Simulation summary

TlBi2(21-30) surface in P6/mmm | r2SCAN+rVV10 | E_vac − E_F: 3.86 eV
KSc6Zr2N9(0001) surface in P63/mmc | r²SCAN | E_vac − E_F: 1.81 eV
BaCuSi(101) surface in Pnma | r²SCAN | E_vac − E_F: 1.98 eV
TiNiB2(111) surface in Cmcm, nonmagnetic calculation | r²SCAN | E_vac − E_F: 4.39 eV